SG4 predicts that the Pb$_{7}$S$_{5}$Se$_{2}$ (100) surface (space group No. 2) (8.2 Å thin film) has an electron affinity of 3.46 eV. PBEsol predicts that the (11-20) surface of SrZn2P2 (space group P-3m1) (6.1 Å film) has an electron affinity of 3.13 eV. r2SCAN predicts that a (11-20) slab of potassium lutetium oxide (KLuO$_{2}$) (space group No. 166) (10.1 Å thin film) has an electron affinity of 1.06 eV. r2SCAN predicts that a (001) slab of lithium uranium nitride (LiUN$_{2}$) (space group No. 141) (11.0 Å thin film) has an electron affinity of 1.96 eV. HSE06 predicts that a (010) slab of silver cadmium bismuth oxide (Ag$_{3}$Cd$_{2}$BiO$_{6}$) (space group No. 12) (5.1 Å thin film) (remark: doubtful: this k-mesh is coarse for a metal) has an electron affinity of 4.43 eV. HSE06 gives the Al$_{2}$BAs$_{3}$ (100) surface (space group No. 119) (9.4 Å thin film) an electron affinity of 4.66 eV. sX-LDA gives a (11-20) slab of francium lutetium sulfide (FrLuS$_{2}$) (space group No. 166) (6.0 Å thin film) an electron affinity of 2.24 eV. PBEsol predicts that a (001) slab of copper tungsten oxide (CuWO$_{4}$) (space group No. 14) (5.3 Å thin film) (remark: not the ground state) has an electron affinity of 6.63 eV. r2SCAN predicts that the RbHgF$_{2}$Br (110) surface (space group No. 11) (3.9 Å thin film) has an electron affinity of 3.69 eV. PBEsol gives a (11-20) slab of lanthanum lutetium scandium oxide (La$_{2}$LuScO$_{6}$) (space group No. 156) (5.6 Å thin film) an electron affinity of 1.36 eV. PBEsol gives a (010) slab of magnesium cadmium mercury telluride (MgCd$_{3}$HgTe$_{5}$) (space group No. 8) (9.2 Å thin film) an electron affinity of 3.90 eV. r2SCAN gives the ordered Mg$_{0.5}$Cd$_{0.5}$O (010) surface (space group No. 59) (9.0 Å thin film) an electron affinity of 3.26 eV. HSE06 gives a (0001) slab of potassium calcium bromide (KCaBr$_{3}$) (space group No. 148) (14.3 Å thin film) an electron affinity of 2.70 eV. PBEsol predicts that the neutral In$_\text{Ga}$ defect (site 1 of 5) in a sheet of InGa$_{5}$TeSe$_{5}$ (36-site supercell) (remark: doubtful) has an electron affinity of 3.96 eV. PBEsol gives the (110) surface of pyrite-type RuS2 (space group Pa-3) (3.9 Å film) an electron affinity of 4.70 eV. LDA gives a (001) slab of lead oxide (PbO$_{2}$) (space group No. 62) (11.3 Å thin film) an electron affinity of 7.68 eV. LDA predicts that the CaZnPH (11-20) surface (space group No. 166) (4.0 Å thin film) has an electron affinity of 2.45 eV. GAM predicts that an isolated sheet of tungsten tin sulfide (W$_{4}$SnS$_{10}$) (space group No. 8) (layer number N = 1) has an electron affinity of 5.29 eV. PBEsol+SOC predicts that a (111) thin film of rubidium zirconium bromide (Rb$_{2}$ZrBr$_{6}$) (film thickness ~12 Å, plane indexed on the ordered lattice, Cs replacing the outermost Rb atoms) has an electron affinity of 3.41 eV. HISS predicts that the (11-20) surface of MgCd4S3Se2 (space group R3m) (4.2 Å film) has an electron affinity of 3.35 eV. r2SCAN gives the ordered PbS$_{0.2}$Te$_{0.8}$ (010) surface (space group No. 12) (4.5 Å thin film) an electron affinity of 3.37 eV. LDA predicts that a (001) slab of calcium cadmium oxide (Ca$_{2}$CdO$_{3}$) (space group No. 71) (10.0 Å thin film) has an electron affinity of 1.75 eV. PBEsol predicts that a (110) thin film of magnesium scandium manganese sulfide (Mg$_{2}$Sc$_{2}$MnS$_{6}$) (film thickness ~10 Å, plane indexed on the ordered lattice, Se replacing the outermost S atoms) has an electron affinity of 4.30 eV. r2SCAN predicts that the tetragonal BeAg2SnSe4(100) surface (space group I-4, #82) (8.8 Å film) has an electron affinity of 3.91 eV. HSE06 gives a (010) slab of cadmium mercury zinc telluride (CdHgZn$_{3}$Te$_{5}$) (space group No. 8) (4.4 Å thin film) an electron affinity of 3.04 eV. PBEsol predicts that a (010) slab of cesium lead arsenide (CsPbAs) (space group No. 160) (6.5 Å thin film) has an electron affinity of 2.58 eV. LDA predicts that the ZnInGeAs$_{3}$ (010) surface (space group No. 8) (8.2 Å thin film) has an electron affinity of 4.63 eV. r2SCAN+D3(BJ)-ATM gives the YTaN$_{2}$O (100) surface (space group No. 62) (11.4 Å thin film) an electron affinity of 3.22 eV. r2SCAN gives the La$_{2}$Ag$_{2}$SiSn (11-20) surface (space group No. 156) (4.6 Å thin film) an electron affinity of 2.98 eV. HSE06@PBE predicts that an isolated sheet of stibnite Sb$_{2}$S$_{3}$ (space group No. 62) (2-layer) has an electron affinity of 3.88 eV. r2SCAN predicts that the Al$_{2}$SiSe (110) surface (space group No. 122) (4.0 Å thin film) has an electron affinity of 3.81 eV. PBEsol gives a (010) slab of gallium tantalum oxide (GaTaO$_{4}$) (space group No. 60) (5.8 Å thin film) an electron affinity of 3.87 eV.